{"formula": "MgCo2B2", "sg": "I4/mmm", "case": "(100) surface, 6.9 Å film", "xc": "DFT-PBEsol", "specific surface energy [J/m^2]": 2.79}
{"formula": "CuSn4 (100)", "sg": "P4/nbm", "case": "6.3 Å film", "xc": "PET-OMat-S (machine-learned potential)", "specific surface energy [J/m^2]": 0.33}
{"formula": "Ti2RuAl3 (10-10)", "sg": "P63/mmc", "case": "4.4 Å film", "xc": "HISS+SOC", "remark": "doubtful: it includes the strain energy of another functional's geometry", "specific surface energy [J/m^2]": 1.82}
{"formula": "Ti3Al7 (110)", "sg": "C2/m", "case": "3.7 Å film", "xc": "EAM (force field)", "specific surface energy [J/m^2]": 1.34}
{"formula": "HfW2TiO8 (100)", "sg": "Imm2", "case": "10.1 Å film", "xc": "BEEF-vdW", "remark": "doubtful: it includes the strain energy of another functional's geometry", "specific surface energy [J/m^2]": 0.87}
{"formula": "Cd2OSe (110)", "sg": "I-42d", "case": "3.9 Å film", "xc": "r2SCAN+D4", "specific surface energy [J/m^2]": 0.50}
{"formula": "ZrTiTe3 (010)", "sg": "P21/m", "case": "5.7 Å film", "xc": "r2SCAN+D3(BJ)-ATM", "specific surface energy [J/m^2]": 0.76}
{"formula": "Ti3Ir (010)", "sg": "Immm", "case": "4.4 Å film", "xc": "HSE03", "remark": "doubtful: it includes the strain energy of another functional's geometry", "specific surface energy [J/m^2]": 2.15}
{"formula": "IrAl3 (0001)", "sg": "P63/mmc", "case": "7.7 Å film", "xc": "DFT-PBEsol", "specific surface energy [J/m^2]": 1.60}
{"formula": "V2WMo2 (10-11)", "sg": "R-3m", "case": "3.6 Å film", "xc": "r2SCAN+rVV10", "specific surface energy [J/m^2]": 3.52}
{"formula": "Mo2Ru4CuAl (11-20)", "sg": "R-3m", "case": "10.6 Å film", "xc": "hybrid DFT (HSE06)", "remark": "doubtful: it includes the strain energy of another functional's geometry", "specific surface energy [J/m^2]": 2.97}
{"formula": "SnHgS2 (100)", "sg": "P-1", "case": "3.7 Å film", "xc": "DFT (r2SCAN)", "specific surface energy [J/m^2]": 0.24}
{"formula": "Sr5SnSe6 (010)", "sg": "C2/m", "case": "13.1 Å film", "xc": "hybrid DFT (HSE06)", "remark": "doubtful: it includes the strain energy of another functional's geometry", "specific surface energy [J/m^2]": 0.68}
{"formula": "CrB-type YGe (110)", "sg": "Cmcm", "case": "7.9 Å film", "xc": "r2SCAN+D3(BJ)", "specific surface energy [J/m^2]": 1.85}
{"formula": "Ti3Cu2O", "sg": "P4132", "case": "(001) surface, 5.0 Å film", "xc": "MACE-MPA-0 (machine-learned potential)", "specific surface energy [J/m^2]": 1.92}
{"formula": "NbW2Mo (110)", "sg": "F-43m", "case": "9.0 Å film", "xc": "WC", "remark": "doubtful: it includes the strain energy of another functional's geometry", "specific surface energy [J/m^2]": 3.31}
{"formula": "SrSb2 (010)", "sg": "P21/m", "case": "10.8 Å film", "xc": "PET-MAD-S 1.6 (machine-learned potential)", "specific surface energy [J/m^2]": 0.62}
{"formula": "Np2Rh2In (100)", "sg": "P4/mbm", "case": "11.2 Å film", "xc": "DFT-PBEsol", "specific surface energy [J/m^2]": 1.64}
{"formula": "FePt (100)", "sg": "C2/m", "case": "17.3 Å film", "xc": "DFT-PBEsol", "specific surface energy [J/m^2]": 2.02}
{"formula": "Ba3Au2Ge4 (110)", "sg": "C2/m", "case": "8.3 Å film", "xc": "TM", "remark": "doubtful: it includes the strain energy of another functional's geometry", "specific surface energy [J/m^2]": 0.76}
{"formula": "GaAlAsSb (11-20)", "sg": "R3m", "case": "6.3 Å film", "xc": "HSE03", "remark": "doubtful: it includes the strain energy of another functional's geometry", "specific surface energy [J/m^2]": 0.63}
{"formula": "Pd3Ag8 (100)", "sg": "C2/m", "case": "8.6 Å film", "xc": "DFT-PBEsol", "specific surface energy [J/m^2]": 1.39}
{"formula": "Rh3Ga (100)", "sg": "I4/mmm", "case": "5.7 Å film", "xc": "DFT-PBEsol", "specific surface energy [J/m^2]": 2.34}
{"formula": "NbW2AlN4", "sg": "P3m1", "case": "(11-20) surface, 4.5 Å film", "xc": "r2SCAN+SOC", "remark": "doubtful: it includes the strain energy of another functional's geometry", "specific surface energy [J/m^2]": 1.55}
{"formula": "Ba2FeBiO6 (110)", "sg": "Fm-3m", "case": "11.7 Å film", "xc": "hybrid DFT (HSE06)", "remark": "not the ground state; doubtful: it includes the strain energy of another functional's geometry", "specific surface energy [J/m^2]": 0.69}
{"formula": "PdAuAgIn", "sg": "I-4m2", "case": "(100) surface, 6.2 Å film", "xc": "r2SCAN+SOC", "remark": "doubtful: it includes the strain energy of another functional's geometry", "specific surface energy [J/m^2]": 1.04}
{"formula": "Nb3Ni2 (110)", "sg": "I4/mmm", "case": "4.5 Å film", "xc": "DFT (r2SCAN)", "specific surface energy [J/m^2]": 2.14}
{"formula": "Fe5Ni", "sg": "C2/m", "case": "(010) surface, 14.6 Å film", "xc": "DFT (r2SCAN)", "remark": "not the ground state; doubtful: it includes the strain energy of another functional's geometry", "specific surface energy [J/m^2]": 1.20}
{"formula": "MgYAu2Zn2", "sg": "P-3m1", "case": "(11-20) surface, 8.9 Å film", "xc": "DFT-PBEsol", "specific surface energy [J/m^2]": 1.26}
{"formula": "Rh2Co4Pt (11-20)", "sg": "R3m", "case": "5.2 Å film", "xc": "DFT-PBEsol", "specific surface energy [J/m^2]": 2.55}
{"formula": "L12 CrPt3 (311)", "sg": "Pm-3m", "case": "7.0 Å film", "xc": "HISS", "remark": "doubtful: it includes the strain energy of another functional's geometry", "specific surface energy [J/m^2]": 1.95}
{"formula": "LaSnSe (100)", "sg": "P4/nmm", "case": "8.4 Å film", "xc": "DFT (r2SCAN)", "specific surface energy [J/m^2]": 0.85}